Q: What does LC-ωPBE-D3(BJ)/SMD//B3LYP-D4 give for the aqueous cleavage of the Si-H bond of SiH2(CH3)-H (a cluster model of hydrogen-rich SiC or SiCO) by OH⁻ (3 further explicit waters, etchant at 1 mol/L, associative path) (remark: this method missed its lab check)?
A: The Gibbs energy change ΔG for forming the prereaction complex from the separated reactants at 25 °C is 28.2 kJ/mol, the Gibbs free energy of the first transition state (Si-O bond formation) relative to the separated reactants at 25 °C is 62.5 kJ/mol, the Gibbs free energy of the first intermediate (adduct) relative to the separated reactants at 25 °C is 56.7 kJ/mol, the G_rel(TS2) at 25 °C (Si–H bond rupture, isolated reactants = 0) is 71.6 kJ/mol, the Gibbs free energy change at 25 °C from the separated reactants to the second intermediate, with the bond broken and a new group bonded to the central atom is 46.5 kJ/mol and the relative Gibbs energy of the third transition state (hydrogen transfer, 25 °C, separated reactants = 0) is 46.5 kJ/mol.

Q: What does ωB97M-V/SMD//B3LYP-D4 give for aqueous F⁻ attack breaking the Si-O bond of Si(CF3)(OH)2-OSiH3 (cluster model of a low-k dielectric film or a silane monolayer) (3 additional explicit H₂O, etchant at 1 mol L⁻¹, associative reaction path) (remark: this method missed its lab check)?
A: The Gibbs energy change ΔG for forming the prereaction complex from the separated reactants at 25 °C is 5.7 kJ/mol, the Gibbs free energy of the first transition state (Si-F bond formation) relative to the separated reactants at 25 °C is 16.8 kJ/mol, the Gibbs free energy change for forming the intermediate adduct from the separated reactants at 25 °C is -23.9 kJ/mol, the G_rel(TS2) at 25 °C (Si–O bond rupture, isolated reactants = 0) is 58.2 kJ/mol and the Gibbs free energy change from the separated reactants to the product complex at 25 °C is -10.0 kJ/mol.

Q: What does r2SCAN-D4/SMD//B3LYP-D4 give for the hydrolysis of the Si–C bond in Si(OH)3-CH2Si(OH)3 (a cluster model of SiC or SiCO) by water in aqueous solution (associative pathway in pure water, 3 extra explicit H2O) (remark: this method missed its lab check)?
A: The Gibbs energy change ΔG for forming the prereaction complex from the separated reactants at 25 °C is 1.0 kJ/mol, the Gibbs free energy change for forming the intermediate adduct from the separated reactants at 25 °C is 87.9 kJ/mol, the ΔG‡ of TS2 for Si–C cleavage with 3 H transfers at 25 °C, measured from the separated reactants is 156.7 kJ/mol and the Gibbs free energy change from the separated reactants to the product complex at 25 °C is -86.3 kJ/mol.

Q: What does r2SCAN-D4/SMD//B3LYP-D4 give for the breaking of the Ga-As bond in a cluster model of GaAs, Ga(OH)2(H2O)-AsH2, on reaction with HF in the aqueous phase (no further explicit waters, etchant at 1 mol/L, a path on which the metal first binds the new group) (remark: this method missed its lab check; includes the metal's uptake of water; the metal may hold too few waters)?
A: The Gibbs energy change ΔG for forming the prereaction complex from the separated reactants at 25 °C is -20.6 kJ/mol, the free energy of TS1 with respect to the isolated reactants at 25 °C (Ga–F bond forming, Ga–O bond breaking, hydrogen transfer) is 13.3 kJ/mol, the Gibbs energy change at 25 °C from the separated reactants to the first intermediate (bond uncleaved, metal bearing a new group other than water) is -45.4 kJ/mol, the Gibbs free energy change from the isolated reactants to the second transition state (involving 2 H transfers) at 25 °C is 28.6 kJ/mol, the ΔG of the second intermediate vs. separated reactants (bond intact, new ligand other than H2O on the metal, 25 °C) is -19.1 kJ/mol and the Gibbs free energy change from the separated reactants to the product complex at 25 °C is -22.3 kJ/mol.

Task: estimate the ωB97M-V/SMD//B3LYP-D4 result for the breaking of the Si-Ge bond in a cluster model of SiGe, SiH2(GeH3)-GeH3, on reaction with HF in the aqueous phase (6 additional explicit H₂O, etchant at 1 mol L⁻¹, associative reaction path) (remark: this method missed its lab check).
Answer: Gibbs energy change ΔG for forming the prereaction complex from the separated reactants at 25 °C 28.3 kJ/mol, Gibbs free energy of the first transition state (Si-F bond formation) relative to the separated reactants at 25 °C 69.3 kJ/mol, Gibbs free energy of the first intermediate (adduct) relative to the separated reactants at 25 °C 65.0 kJ/mol, Gibbs free energy change at 25 °C from the separated reactants to the second intermediate, with the bond broken and a new group bonded to the central atom 86.5 kJ/mol and Gibbs free energy change from the separated reactants to the product complex at 25 °C -32.6 kJ/mol

Task: estimate the PBE0-D3(BJ)/SMD//B3LYP-D4 result for the aqueous cleavage of the Si-C bond of Si(OH)F2-CH3 (a cluster model of a low-k organosilicate) by two HF (3 further explicit waters, etchant at 1 mol/L, its parts already together, associative path) (remark: this method missed its lab check).
Answer: Gibbs energy change ΔG for forming the prereaction complex from the separated reactants at 25 °C 24.4 kJ/mol, Gibbs free energy change for forming the intermediate adduct from the separated reactants at 25 °C 58.8 kJ/mol, ΔG‡ of TS2 for Si–C cleavage with 3 H transfers at 25 °C, measured from the separated reactants 150.0 kJ/mol and Gibbs free energy change from the separated reactants to the product complex at 25 °C -77.8 kJ/mol

Task: estimate the DLPNO-CCSD(T)/CBS//B3LYP-D4 plus ωB97M-V/SMD solvation result for OH⁻ attack on the Ge-O bond of GeH3-OH in water (3 additional explicit H₂O, etchant at 1 mol L⁻¹, associative reaction path) (remark: this method missed its lab check).
Answer: Gibbs energy change ΔG for forming the prereaction complex from the separated reactants at 25 °C 12.0 kJ/mol, G_rel of the Ge–O bond-forming, H-transfer transition state TS1 (25 °C, zero at separated reactants) 46.1 kJ/mol, Gibbs free energy change for forming the intermediate adduct from the separated reactants at 25 °C 39.7 kJ/mol, ΔG(TS2, Ge–O cleavage + H transfer) vs. separated reactants at 25 °C 47.7 kJ/mol and Gibbs free energy change from the separated reactants to the product complex at 25 °C 10.6 kJ/mol

Task: estimate the ωB97M-V/C-PCM//B3LYP-D4 result for the aqueous cleavage of the Si-O bond of Si(OH)3-OB(OH)3⁻ (a cluster model of borosilicate glass) by OH⁻ with N(CH3)4⁺ (associative route in 1 M pre-associated etchant with 3 extra explicit solvent waters) (remark: this method missed its lab check).
Answer: Gibbs energy change ΔG for forming the prereaction complex from the separated reactants at 25 °C -21.7 kJ/mol, G_rel of the Si–O bond-forming, H-transfer transition state TS1 (25 °C, zero at separated reactants) 36.7 kJ/mol, Gibbs free energy change for forming the intermediate adduct from the separated reactants at 25 °C 17.5 kJ/mol, ΔG(TS2, Si–O cleavage + H transfer) vs. separated reactants at 25 °C 34.0 kJ/mol and Gibbs free energy change from the separated reactants to the product complex at 25 °C -13.0 kJ/mol

Q: What does PBE0-D3(BJ)/SMD//B3LYP-D4 give for the aqueous cleavage of the Si-O bond of SiF3-OSiH3 (a cluster model of SiO2) by HF (no further explicit waters, etchant at 1 mol/L, associative path) (remark: this method missed its lab check)?
A: The Gibbs energy change ΔG for forming the prereaction complex from the separated reactants at 25 °C is 16.2 kJ/mol, the G_rel of the Si–F bond-forming, H-transfer transition state TS1 (25 °C, zero at separated reactants) is 101.4 kJ/mol, the Gibbs free energy change for forming the intermediate adduct from the separated reactants at 25 °C is 21.1 kJ/mol and the Gibbs free energy change from the separated reactants to the product complex at 25 °C is 19.4 kJ/mol.

Q: What does PBE0-D3(BJ)/SMD//B3LYP-D4 give for H3PO4-induced Si–O bond scission in Si(CH3)(OH)2–OSiH3 (low-k OSG cluster model) in water (6 additional explicit H₂O, etchant at 1 mol L⁻¹, associative reaction path) (remark: this method missed its lab check)?
A: The Gibbs energy change ΔG for forming the prereaction complex from the separated reactants at 25 °C is 7.4 kJ/mol, the free energy of activation from the separated reactants to the first transition state at 25 °C (Si–O bond formation with 2 hydrogen transfers) is 70.2 kJ/mol, the G_rel(TS2) at 25 °C (Si–O bond rupture, isolated reactants = 0) is 71.1 kJ/mol and the Gibbs free energy change from the separated reactants to the product complex at 25 °C is 22.8 kJ/mol.

Task: estimate the PBE0-D3(BJ)/SMD//B3LYP-D4 result for the aqueous oxidation of the Si-H bond of Si-H on the dimer of a nine-atom cage cut from Si(100) and capped with H (a cluster model of silicon) by H2SO5 (3 additional explicit water molecules, 1 M preassociated etchant, single-step oxidation) (remark: this method missed its lab check).
Answer: Gibbs energy change ΔG for forming the prereaction complex from the separated reactants at 25 °C 25.3 kJ/mol, relative Gibbs energy of the TS referenced to separated reactants (Si-O forms, H-O forms, Si-H breaks, O-O breaks, H transfers, 25 °C) 100.7 kJ/mol and Gibbs free energy change from the separated reactants to the product complex at 25 °C -391.6 kJ/mol

Task: estimate the ωB97M-V/SMD//B3LYP-D4 result for the aqueous cleavage of the Si-O bond of Si(OH)2-O in the ring Si(OH)2O(SiH2O)4 (a cluster model of SiO2) by HF2⁻ with NH4⁺ (associative route in 1 M pre-associated etchant with 3 extra explicit solvent waters) (remark: this method missed its lab check).
Answer: Gibbs energy change ΔG for forming the prereaction complex from the separated reactants at 25 °C 9.6 kJ/mol, Gibbs free energy of the first transition state (Si-F bond formation) relative to the separated reactants at 25 °C 39.9 kJ/mol, Gibbs free energy of the first intermediate (adduct) relative to the separated reactants at 25 °C 24.4 kJ/mol, Gibbs free energy of the second intermediate (adduct) relative to the separated reactants at 25 °C 29.5 kJ/mol, free energy at 25 °C of the third activated complex (cleavage of the Si-O bond) with the separated reactants taken as zero 39.5 kJ/mol and Gibbs free energy change from the separated reactants to the product complex at 25 °C 14.0 kJ/mol